CuScSnTe₃ [No. 63], Sn-119 Mossbauer data | r2SCAN+rVV10 | Sn IS vs. CaSnO₃ or SnO₂ 3.70 mm/s | quadrupolar splitting for Sn 0.39 mm/s | tin electric field gradient (Vzz) -4.38 ×10²¹ V/m² | EFG asymmetry parameter η at the Sn site 0.71
Sr₂LaPaO₆ [No. 14] | DFT (r2SCAN) | 5d-projected electron count per La site in the occupied bands 1.2 | DOS-weighted average of E − E_VBM over occupied La 5d states -2.02 eV | 4f-projected electron count per La site in the occupied bands 0.3 | DOS-weighted average of E − E_VBM over occupied La 4f states -1.04 eV | 6d-projected electron count per Pa site in the occupied bands 1.7 | DOS-weighted average of E − E_VBM over occupied Pa 6d states -2.49 eV
ScPTe [No. 62] | DFT (r2SCAN) | volume per atom 21.2 Å^3/atom
YGa₅Al [No. 123] | DFT (r2SCAN) | density of states at the Fermi level 0.35 per eV per atom
C₂₄H₂₁F₂NO₃ [No. 1] | r2SCAN+rVV10 | nitrogen electric field gradient (Vzz) -6.36 ×10²¹ V/m² | EFG asymmetry parameter η at the N site 0.49 | magnitude of the N quadrupole coupling constant 3.14 MHz | highest zero-field quadrupole resonance frequency of the N nuclei 2.74 MHz
Fe2PtCu [Cmmm] | DFT (r2SCAN) | modulus of the Fe atomic spin moment with SO coupling 3.10 μB | modulus of the Pt atomic spin moment with SO coupling 0.38 μB | net spin moment with SOC 6.40 μB per formula unit
LaYH₂Cl₄ [No. 187] | r2SCAN+rVV10 | hole effective mass mh* in the (001) plane 3.3 m_e
Zr₂Al₄C₅ [No. 166] | DFT (r2SCAN) | volume-normalized absorption cross section of a small nanosphere in water (400–700 nm) 15 μm²/μm³ | volume-normalized absorption cross section of a small nanosphere in water (700–1350 nm) 4.8 μm²/μm³
TiPd5Al [P4/mmm] | DFT (r2SCAN) | volume-normalized absorption cross section of a small nanosphere in water (400–700 nm) 8.1 μm²/μm³ | volume-normalized absorption cross section of a small nanosphere in water (700–1350 nm) 2.1 μm²/μm³
Sr₃Al₂Ge₂ [No. 12] | DFT (r2SCAN) | unscreened free-carrier plasma energy ħω_p 2.76 eV | minimum Drude plasma frequency over polarization directions 1.81 eV | energy of the lowest plasmon mode 12.02 eV | solar absorptance αs (opaque) 57 % | visible light transmittance of a 10 nm film 34 % | hyperbolic window width 0.12 eV
KCuPO₄ [No. 4] | r2SCAN+U | shortest P–O distance 1.51 Å | shortest Cu–O distance 1.91 Å | shortest K–O distance 2.66 Å
SrFe₃Si₂ [No. 194] | DFT (r2SCAN) | interband ε2 at 3 eV 9.4 | interband ε2 at 5 eV 5.4